When the Co-Pt-Pd compound Co$_2$PtPd [P4/mmm, tetragonal] is calculated with HSE (remark: doubtful: the cell isn't fully relaxed), the calculated band gap is 0.00 eV.

We ran WC on La$_3$P$_2$S [P$\bar{3}$m1, trigonal] and found that its calculated band gap is 0.00 eV.

When Al6PAs3Sb2 [P3m1] is calculated with HISS, the calculated band gap is 1.50 eV.

When molybdenum nitride (MoN$_2$) [P$\bar{6}$m2, hexagonal] ((0001) in-plane biaxial strain of +2.25%) is calculated with LDA, the calculated band gap is 0.83 eV.

We ran GGA-PBEsol on ordered AlP$_{0.25}$As$_{0.75}$ [P$\bar{4}$m2, tetragonal] ((001) in-plane biaxial strain of +3%) and found that its calculated band gap is 1.04 eV.

When the Mg-Cu-Al compound MgCuAl [Imma, orthorhombic] (at p = 15 GPa) is calculated with r2SCAN+D3(BJ)-ATM, the calculated band gap is 0.00 eV.

We ran HSE on barium strontium calcium selenide (BaSr$_2$CaSe$_4$) [Cmmm, orthorhombic] ((010) in-plane biaxial strain of -1.5%) and found that its calculated band gap is 2.81 eV.

We ran AM05 on CrIr [Pmma] and found that its calculated band gap is 0.00 eV.

When Zr2Si2TeSe [P4mm] (+2% biaxial strain in the (110) plane, other dimensions held) is calculated with LAK, the calculated band gap is 0.00 eV.

We ran HSE06+D3 on BiSeBr [P2$_1$/m, monoclinic] (under +2.25% shear between [010] and [100]) and found that its calculated band gap is 1.93 eV. As measured, unstrained BiSeBr (Pnma) has an optical gap of 1.54 eV (light polarised E perpendicular to c).

When AsNS2F6 [C2/m] (at 0.5 GPa) is calculated with TASK, the calculated band gap is 3.01 eV.

When the Ta-W-Al compound Ta$_2$WAl$_3$ [R$\bar{3}$m, rhombohedral] is calculated with HSE, the calculated band gap is 0.00 eV.

We ran HSE on Mg$_3$BN$_3$ [P4/mmm, tetragonal] ((001) in-plane biaxial strain of -0.8%) and found that its calculated band gap is 1.44 eV.

When the Cd-Nb-Pd compound CdNbPd$_2$ [P4/mmm, tetragonal] is calculated with vdW-DF-C09, the calculated band gap is 0.00 eV.

We ran LDA on WRe$_2$S$_2$Se$_4$ [Cm, monoclinic] (remark: doubtful: the gap is so narrow that the bands may be crossed or inverted) and found that its calculated band gap is 0.05 eV.

We ran WC on the Li-Ag compound LiAg [Fd$\bar{3}$m, cubic] and found that its calculated band gap is 0.00 eV.

We ran evGW0@r2SCAN on GaAl2BSb4 [Pm] and found that its calculated band gap is 0.87 eV.

When Ti$_4$ZnC$_2$Sb [P$\bar{6}$m2, hexagonal] (at the lattice parameters of Ti$_4$AuC$_2$Sb) is calculated with HSE, the calculated band gap is 0.00 eV.

When the Pt-Al-Sn compound PtAl$_4$Sn [P4/mmm, tetragonal] is calculated with r²SCAN, the calculated band gap is 0.00 eV.

When MgHg$_4$Se$_4$Te [I$\bar{4}$m2, tetragonal] ((001) in-plane biaxial strain of +3.6%) is calculated with HSE, the calculated band gap is 0.25 eV.

When rhombohedral CdSnO$_3$ ((10$\bar{1}$0) in-plane biaxial strain of -1.2%) is calculated with HSE, the calculated band gap is 2.83 eV. When unstrained CdSnO3 (ilmenite, R-3) is measured, the band gap is 3.07 eV.

We ran r2SCAN+rVV10 on titanium molybdenum silicide (TiMoSi$_2$) [Pmm2, orthorhombic] and found that its calculated band gap is 0.00 eV.

When silver tin bromide (AgSn$_2$Br$_5$) [C2/c, monoclinic] is calculated with r²SCAN, the calculated band gap is 2.61 eV.

We ran HSE12s on Pt2NiGa [P4/mmm] and found that its calculated band gap is 0.00 eV.

When La2Au4ZnGaIn2 [C222] is calculated with HISS, the calculated band gap is 0.00 eV.

We ran HSE12 on GaAl$_2$BP$_4$ [R3m, rhombohedral] (at the lattice parameters of GaAl$_2$BAs$_4$) and found that its calculated band gap is 1.66 eV.

We ran HISS+SOC on Sn2GePb7 [R3m] and found that its calculated band gap is 0.00 eV.

We ran HISS on Ca2Co3Au [R-3m] (+1% biaxial strain in the (10-10) plane) and found that its calculated band gap is 0.00 eV.

We ran PBEsol0 on Cs$_3$RbAu$_2$AsP [Pm, monoclinic] (at the lattice parameters of Cs$_3$KAu$_2$AsP) and found that its calculated band gap is 1.97 eV.

We ran PBEsol+DMFT on the Ti-Pt compound TiPt [P2$_1$/m, monoclinic] and found that its calculated band gap is 0.00 eV.

We ran LDA (VWN) on cesium bismuth telluride (CsBiTe$_2$) [R3m, rhombohedral] and found that its calculated band gap is 0.93 eV.

When the Sr-Ca-Li compound SrCaLi [P4/nmm, tetragonal] is calculated with GGA-PBEsol, the calculated band gap is 0.00 eV.